{"formula": "interstitial O in amorphous In-Ga-Zn oxide (In:Ga:Zn = 1:3:2)", "xc": "HISS", "remark": "a learned potential made the glass; not checked against measurements; it may sooner change its charge at most sites; a lower hop is often missed", "standard deviation over sites of the lowest single-hop barrier (charge 0, the O-O bond passes to another pair of O) [eV]": 0.24}